Simulation summary

At the transition-state theory on PBEsol with r2SCAN+rVV10's prefactor level, an isolated Au adatom on Al(111) under 1.5% biaxial compressive strain (remark: not checked against measurements) shows a rate per path of hopping in the easiest direction (25 °C) of 3.4e+10 s⁻¹.

At the transition-state theory on RPBE with r2SCAN+rVV10's prefactor level, W on Ir(111)-supported pseudomorphic bilayer Pt (one adatom) (remark: not checked against measurements; the added element's arrangement is assumed; only a scale, as the barrier is under 3 kT) shows a rate per path of hopping in the easiest direction (400 °C) of 2.2e+11 s⁻¹.

According to transition-state theory on r2SCAN+rVV10 with PBEsol's prefactor, one W adatom on strained Pt(111) (εxx = εyy = +3%) (remark: not checked against measurements; the adatom is metastable, as it's lower once it enters or rearranges the surface; the slab's magnetism may be an artefact) has a rate per path of hopping in the easiest direction (25 °C) of 200 s⁻¹, a rate per path of hopping in the easiest direction (100 °C) of 24000 s⁻¹, a rate per path of hopping in the easiest direction (250 °C) of 5.5e+06 s⁻¹ and a rate per path of hopping in the easiest direction (400 °C) of 1.1e+08 s⁻¹.

At the transition-state theory on PBEsol with r2SCAN+rVV10's prefactor level, a lone Mo ad-atom on W(100) (remark: the same calculation in r2SCAN+rVV10 missed its lab check on barriers) shows a rate per path of hopping in the easiest direction (25 °C) of 1.6e-18 s⁻¹, a rate per path of hopping in the easiest direction (100 °C) of 2.1e-12 s⁻¹, a rate per path of hopping in the easiest direction (250 °C) of 2e-05 s⁻¹ and a rate per path of hopping in the easiest direction (400 °C) of 0.15 s⁻¹.

According to transition-state theory on RPBE, an individual Ge adatom on the Ru(0001) slab with all fcc sites occupied by H atoms (remark: the same calculation in r2SCAN+rVV10 missed its lab check on barriers; the prefactor is assumed, and may be tenfold off) has a rate per path of hopping in the easiest direction (25 °C) of 0.0020 s⁻¹, a rate per path of hopping in the easiest direction (100 °C) of 3.2 s⁻¹, a rate per path of hopping in the easiest direction (250 °C) of 16000 s⁻¹ and a rate per path of hopping in the easiest direction (400 °C) of 1.9e+06 s⁻¹.

According to transition-state theory on r2SCAN+rVV10 with PBEsol's prefactor, a lone Si ad-atom on Rh(110) (remark: this method missed its lab check on barriers; the slab's magnetism may be an artefact) has a rate per path of hopping in the easiest direction (25 °C) of 1e+09 s⁻¹, a rate per path of hopping in the easiest direction (100 °C) of 5.1e+09 s⁻¹, a rate per path of hopping in the easiest direction (250 °C) of 3.2e+10 s⁻¹ and a rate per path of hopping in the easiest direction (400 °C) of 8.8e+10 s⁻¹.

At the transition-state theory on RPBE with r2SCAN+rVV10's prefactor level, a single Co adatom on one layer of pseudomorphic Zn on Cu(100) (remark: not checked against measurements; a lower site may have been missed; the adatom is metastable, as it's lower once it enters or rearranges the surface; the adatom is partly embedded, or the surface buckles under it; the added element's arrangement is assumed) shows a rate per path of hopping in the easiest direction (25 °C) of 150000 s⁻¹, a rate per path of hopping in the easiest direction (100 °C) of 4.5e+06 s⁻¹, a rate per path of hopping in the easiest direction (250 °C) of 2.2e+08 s⁻¹ and a rate per path of hopping in the easiest direction (400 °C) of 1.9e+09 s⁻¹.

At the transition-state theory on PBEsol with r2SCAN+rVV10's prefactor level, Na_1 on monolayer WSe2 (remark: the same calculation in r2SCAN+rVV10 missed its lab check on barriers; only a scale, as the barrier is under 3 kT) shows a rate per path of hopping in the easiest direction (25 °C) of 2.9e+11 s⁻¹, a rate per path of hopping in the easiest direction (100 °C) of 4.4e+11 s⁻¹, a rate per path of hopping in the easiest direction (250 °C) of 7.4e+11 s⁻¹ and a rate per path of hopping in the easiest direction (400 °C) of 9.8e+11 s⁻¹.

According to transition-state theory on PBEsol, a lone Cl ad-atom on Pd(111) (remark: the same calculation in r2SCAN+rVV10 missed its lab check on barriers) has a rate per path of hopping in the easiest direction (25 °C) of 8.1e+08 s⁻¹, a rate per path of hopping in the easiest direction (100 °C) of 4.4e+09 s⁻¹, a rate per path of hopping in the easiest direction (250 °C) of 3e+10 s⁻¹ and a rate per path of hopping in the easiest direction (400 °C) of 8.6e+10 s⁻¹.

According to transition-state theory on rev-vdW-DF2 with r2SCAN+rVV10's prefactor, a single Au adatom on Si(111), with one Cl on each top Si atom (remark: the same calculation in r2SCAN+rVV10 missed its lab check on barriers; the adatom is metastable, as it's lower once it enters or rearranges the surface) has a rate per path of hopping in the easiest direction (25 °C) of 7.5e+07 s⁻¹, a rate per path of hopping in the easiest direction (100 °C) of 4.9e+08 s⁻¹, a rate per path of hopping in the easiest direction (250 °C) of 4.1e+09 s⁻¹ and a rate per path of hopping in the easiest direction (400 °C) of 1.3e+10 s⁻¹.

At the transition-state theory on rev-vdW-DF2 with r2SCAN+rVV10's prefactor level, atomic Ga on a single PtSe2 sheet (1T polytype, isolated adatom) (remark: the same calculation in r2SCAN+rVV10 missed its lab check on barriers) shows a rate per path of hopping in the easiest direction (25 °C) of 1e+09 s⁻¹, a rate per path of hopping in the easiest direction (100 °C) of 4.8e+09 s⁻¹, a rate per path of hopping in the easiest direction (250 °C) of 2.9e+10 s⁻¹ and a rate per path of hopping in the easiest direction (400 °C) of 7.8e+10 s⁻¹.

At the transition-state theory on PBEsol with r2SCAN+rVV10's prefactor level, a single Nb atom adsorbed on clean AlN(10-10) (remark: the same calculation in r2SCAN+rVV10 missed its lab check on barriers; assumes that the spin changes freely along the path; functionals disagree on its spin) shows a rate per path of hopping in the easiest direction (25 °C) of 0.023 s⁻¹, a rate per path of hopping in the easiest direction (100 °C) of 16 s⁻¹, a rate per path of hopping in the easiest direction (250 °C) of 28000 s⁻¹ and a rate per path of hopping in the easiest direction (400 °C) of 1.7e+06 s⁻¹.

According to transition-state theory on rev-vdW-DF2 with r2SCAN+rVV10's prefactor, a single Cr adatom on 4H-SiC(0001), with one H on each top Si atom (remark: the same calculation in r2SCAN+rVV10 missed its lab check on barriers; only a scale, as the barrier is under 3 kT) has a rate per path of hopping in the easiest direction (25 °C) of 4e+11 s⁻¹, a rate per path of hopping in the easiest direction (100 °C) of 5e+11 s⁻¹, a rate per path of hopping in the easiest direction (250 °C) of 6.5e+11 s⁻¹ and a rate per path of hopping in the easiest direction (400 °C) of 7.6e+11 s⁻¹.

According to transition-state theory on r2SCAN+rVV10, Mn_1 on monolayer MoTe2 (remark: this method missed its lab check on barriers) has a rate per path of hopping in the easiest direction (25 °C) of 3.1e+08 s⁻¹, a rate per path of hopping in the easiest direction (100 °C) of 2.1e+09 s⁻¹, a rate per path of hopping in the easiest direction (250 °C) of 1.9e+10 s⁻¹ and a rate per path of hopping in the easiest direction (400 °C) of 6.4e+10 s⁻¹.

According to transition-state theory on RPBE, a lone Cr ad-atom on Ni(100) (remark: the same calculation in r2SCAN+rVV10 missed its lab check on barriers) has a rate per path of hopping in the easiest direction (25 °C) of 210000 s⁻¹, a rate per path of hopping in the easiest direction (100 °C) of 5.7e+06 s⁻¹, a rate per path of hopping in the easiest direction (250 °C) of 2.5e+08 s⁻¹ and a rate per path of hopping in the easiest direction (400 °C) of 2e+09 s⁻¹.

At the transition-state theory on RPBE with r2SCAN+rVV10's prefactor level, a lone Ti ad-atom on Re(0001) (remark: the same calculation in r2SCAN+rVV10 missed its lab check on barriers) shows a rate per path of hopping in the easiest direction (25 °C) of 1.2e+09 s⁻¹, a rate per path of hopping in the easiest direction (100 °C) of 5.3e+09 s⁻¹, a rate per path of hopping in the easiest direction (250 °C) of 3e+10 s⁻¹ and a rate per path of hopping in the easiest direction (400 °C) of 7.9e+10 s⁻¹.